First-principles data

Calculations on AuRhGe2S6 (space group #15) with r2SCAN+rVV10 yield a mass density of 5.35 g/cc, an energy relative to the most stable decomposition products of 193 meV per atom, a cohesion energy of 3.86 eV/atom and an electronic density of states at the Fermi level N(EF) of 0.20 per eV per atom. With r2SCAN+rVV10, we obtain for Ti6W7S26 (space group #8) (NSP calculation) a mass density of 5.50 g/cc, a cohesion energy of 5.46 eV/atom and an electronic density of states at the Fermi level N(EF) of 0.157 per eV per atom. With PBEsol, we obtain for Ti5Co2ZnC5 (space group P4/mmm) a mass density of 5.95 g/cc, an energy relative to the most stable decomposition products of 49 meV per atom and an electronic density of states at the Fermi level N(EF) of 0.46 per eV per atom. Calculations on VOSe (space group #12) with r2SCAN+rVV10 yield a mass density of 5.10 g/cc, an energy relative to the most stable decomposition products of 103 meV per atom, a cohesion energy of 5.19 eV/atom and an electronic density of states at the Fermi level N(EF) of 0.27 per eV per atom. Calculations on Au2SbI (space group #164) with r2SCAN+rVV10 yield a mass density of 8.54 g/cc, an energy relative to the most stable decomposition products of 365 meV per atom, a cohesion energy of 2.74 eV/atom and an electronic density of states at the Fermi level N(EF) of 0.74 per eV per atom. With r2SCAN, we obtain for Cs5Au6 (space group #123) a mass density of 7.84 g/cc, an energy relative to the most stable decomposition products of 51 meV per atom, a cohesion energy of 2.48 eV/atom and an electronic density of states at the Fermi level N(EF) of 0.09 per eV per atom. With r2SCAN, we obtain for Cu2TaAl (space group Cm) a mass density of 10.18 g/cc, an energy relative to the most stable decomposition products of 28 meV per atom, a cohesion energy of 5.05 eV/atom and an electronic density of states at the Fermi level N(EF) of 0.41 per eV per atom. Calculations on Cs3CI2 (space group #167) with r2SCAN yield a mass density of 3.62 g/cc, an energy relative to the most stable decomposition products of 110 meV per atom and a cohesion energy of 3.12 eV/atom.